Simulation summary

## InScZnO4 (No. 160), uniaxially strained by +2% along [11-20]
PBEsol results
m_e*: 0.26 m_0

## AlBN2 (No. 25), at p = 6 GPa
r2SCAN+rVV10 results
mean atomic volume: 9.6 Å³/atom

## MgCdPb2O4 (No. 6), [001], [010] shear strain component = +5.4%
HSE06@PBE results
calculated minimum direct band gap: 3.104 eV

## CuPt-ordered In2PAs
LDA results
lowest Γ-point phonon frequency excluding acoustic modes (imaginary reported as negative): 46.71 cm-1

## Ba3Cd2As4 (No. 12), -3.6% axial strain along [010] at fixed cross-section
PBE results
mean nearest-neighbor separation: 2.891 Å
minimum first-shell distance around Cd: 2.728 Å
maximum distance from Cd to its first-shell neighbors: 2.851 Å

## TaSiC2 (No. 156)
PBEsol results
remark: without LO-TO splitting
highest optical phonon frequency at Γ: 783 cm-1

## Hf2TiS6 (No. 164), ε_biax = +1.6% in the (0001) plane, all other strains zero
optB88-vdW results
remark: doubtful
m_e*: 1.04 m_0

## VHfCN (No. 160)
SevenNet-l3i5 (machine-learned potential) results
bulk modulus B_0: 309 GPa

## Ge2Sc2Te5 (No. 156)
SCAN results
remark: doubtful: it includes the strain energy of another functional's geometry
total energy with respect to the P-3m1 configuration with 29% unlike-atom pairs: 2.033 meV/atom

## Al4TeSe2S (No. 156), uniaxially strained by -1.6% along [1-100]
LDA results
remark: doubtful: the gap is so narrow that the bands may be inverted
m_e*: 0.45 m_0

## Ni3Pd (No. 164)
EAM (force field) results
mean atomic volume: 12.2 Å³/atom

## hexagonal La2O3 (P-3m1), -3% biaxial strain in the (0001) plane, other dimensions held
GW (G₀W₀@PBE) results
remark: doubtful: the step to a band edge, which was taken from another method's bands, may not hold here
calculated band-gap energy: 5.27 eV
observed: unstrained La2O3 (P-3m1): band gap 5.4 eV